First-principles data

r2SCAN with HSE06 band edges gives vanadium substituting for germanium in Ca2Ge7O16 (No. 117) (site 4g at 0.37 0.87 0, in the growth that favours it most) a formation energy at the VBM for charge state 0 of 0.41 eV.
r²SCAN predicts that ZrFeP (Pnma) has a critical temperature for antiferromagnetic order of 567 K and a Curie–Weiss θ of 377 K.
r²SCAN predicts that Ca5NbN4F2 (No. 38) has a shortest Nb–N bond length of 1.95 Å, a shortest Ca–N bond length of 2.27 Å and a shortest Ca–F bond length of 2.36 Å.
r2SCAN with spin–orbit coupling predicts that electrons in Ba2Si (Pnma) (remark: The undoped crystal's own electrons and holes change the coefficient by 10 μV/K or more up to 10¹⁸ per cm³ at 300 K, up to 10¹⁹ at 600 K and up to 10²⁰ at 900 K, and the second set's often at heavier doping and lower temperature too. Those values hang on the gap, and on giving electrons and holes the same relaxation time. r2SCAN usually makes a gap too narrow. HSE06 gives these bands a gap of 0.32 eV) has a peak thermoelectric power factor per relaxation time at 600 K of 9.7 ×10¹⁰ W/(m K² s) and a peak thermoelectric power factor per relaxation time at 900 K of 20 ×10¹⁰ W/(m K² s).
r²SCAN predicts that HgZn(SeCN)4 (I-4) has a per-axis rms displacement of Hg atoms from equilibrium at 298 K of 0.189 Å, a per-axis rms displacement of Zn atoms from equilibrium at 298 K of 0.182 Å, a per-axis rms displacement of C atoms from equilibrium at 298 K of 0.183 Å, a per-axis rms displacement of N atoms from equilibrium at 298 K of 0.209 Å and a per-axis rms displacement of Se atoms from equilibrium at 298 K of 0.192 Å.
HSE06 gives a defect pair of calcium substituting for lanthanum and hafnium substituting for aluminum in rhombohedral perovskite LaAlO3 (remark: shallow levels aren't counted) a most positive stable net charge of 1 e and a most negative stable charge state of 0 e.
HSE06 with spin–orbit coupling predicts that Ba5In4Te4S7 (No. 44) has an intrinsic carrier concentration at 900 K of 1.6e+14 cm⁻³.
r²SCAN gives Zr6FeSb2 (No. 189) a magnetic transition temperature from mean-field theory (MFT) of 402 K, a Curie–Weiss θ of 381 K and a spin-wave bandwidth of 218 meV.
r²SCAN predicts that PbMgO3 (R3c) has an rms displacement of Pb along c at 298 K of 0.064 Å, an rms thermal displacement of Pb atoms normal to the c axis at 298 K of 0.060 Å, an rms displacement of Mg along c at 298 K of 0.076 Å, an rms thermal displacement of Mg atoms normal to the c axis at 298 K of 0.072 Å, an rms displacement of O along c at 298 K of 0.080 Å and an rms thermal displacement of O atoms normal to the c axis at 298 K of 0.073 Å.
r²SCAN predicts that BaCaZn (I4mm) has a magnitude of the Ca quadrupole coupling constant of 1.37 MHz, a highest NQR transition frequency for Ca of 0.294 MHz, an electric field gradient (EFG) Vzz at zinc nuclei of 1.00 ×10²¹ V/m², a Zn quadrupolar asymmetry parameter ηQ of 0.00, a magnitude of the Zn quadrupole coupling constant of 2.95 MHz and a highest NQR transition frequency for Zn of 0.884 MHz.
HSE06 gives BaAu2GeTe2S2 (No. 5) a calculated Eg^dir (with SOC) of 1.26 eV.
r2SCAN with spin–orbit coupling predicts that Mn2FeCuN (No. 123) has an orbital moment μL of Mn for spins parallel to the c axis of 0.006 μ_B, an orbital moment μL of Fe for spins parallel to the c axis of 0.053 μ_B, an orbital moment μL of N for spins parallel to the c axis of -0.002 μ_B, a Mn orbital moment for magnetization along the a axis of 0.012 μ_B and a Fe orbital moment for magnetization along the a axis of 0.052 μ_B.
r2SCAN+rVV10 gives K2HgBr2Cl2 (No. 55) a magnitude of the Hg quadrupole coupling constant of 163 MHz and a highest NQR transition frequency for Hg of 82.6 MHz.
r2SCAN with spin–orbit coupling predicts that Co2NiPd6 (No. 69) has a Co orbital moment for magnetization along the a axis of 0.083 μ_B and a Ni orbital moment for magnetization along the a axis of 0.075 μ_B.
HSE06 with spin–orbit coupling gives holes in Lu2O2(O2) (C2/m) a Seebeck coefficient S at T = 300 K and doping concentration 1e+18 cm⁻³ of 649 μV/K, a Seebeck coefficient S at T = 300 K and doping concentration 1e+19 cm⁻³ of 451 μV/K, a Seebeck coefficient S at T = 300 K and doping concentration 1e+20 cm⁻³ of 254 μV/K and a Seebeck coefficient S at T = 300 K and doping concentration 1e+21 cm⁻³ of 86 μV/K.
HSE06 with spin–orbit coupling predicts that holes in CaZnGe (P-6m2) has a Seebeck coefficient S at T = 900 K and doping concentration 1e+18 cm⁻³ of 0 μV/K, a Seebeck coefficient S at T = 900 K and doping concentration 1e+19 cm⁻³ of 0 μV/K and a Seebeck coefficient S at T = 900 K and doping concentration 1e+20 cm⁻³ of 2 μV/K.
HSE06 with spin–orbit coupling predicts that p-type conduction in ZnS (No. 156) has a Seebeck coefficient S at T = 600 K and doping concentration 1e+18 cm⁻³ of 658 μV/K, a Seebeck coefficient S at T = 600 K and doping concentration 1e+19 cm⁻³ of 460 μV/K, a Seebeck coefficient S at T = 600 K and doping concentration 1e+20 cm⁻³ of 269 μV/K and a Seebeck coefficient S at T = 600 K and doping concentration 1e+21 cm⁻³ of 110 μV/K.
HSE06 predicts that interstitial As in LaZn3As3 (Pnma) (remark: further charges may be stable) has a trap level Et − Ev (−/+) of 0.36 eV and a trap depth Ec − Et (−/+) of 0.08 eV.
r²SCAN gives BaMgPt (No. 129) an electric field gradient (EFG) Vzz at platinum nuclei of -12.4 ×10²¹ V/m² and a Pt quadrupolar asymmetry parameter ηQ of 0.00.
r2SCAN+rVV10 shifted to the HSE06 gap gives C30H40N2O2S4 (No. 2) a direct optical absorption coefficient α at λ = 589 nm of 0.00 per μm.
r²SCAN gives the 193Ir Mössbauer resonance in La2IrAu3Ge4 (No. 99) a ΔEQ(Ir) of 0.19 mm/s, an electric field gradient (EFG) Vzz at iridium nuclei of 1.23 ×10²¹ V/m² and an Ir quadrupolar asymmetry parameter ηQ of 0.00.
r2SCAN with HSE06 band edges predicts that Mn on Zn's site in Cu2ZnSiTe3S (Cm) (in the growth that favours it most) has a formation energy at the VBM for charge state 0 of 0.15 eV.
r²SCAN predicts that Nb2Au (No. 129) has an electric field gradient (EFG) Vzz at gold nuclei of -10.8 ×10²¹ V/m², an Au quadrupolar asymmetry parameter ηQ of 0.00, a magnitude of the Au quadrupole coupling constant of 142 MHz and a highest NQR transition frequency for Au of 71.1 MHz.
HSE06 with spin–orbit coupling predicts that electrons in the conduction band of tetragonal K2SnCl6 has a Seebeck coefficient S at T = 300 K and doping concentration 1e+21 cm⁻³ of -20 μV/K.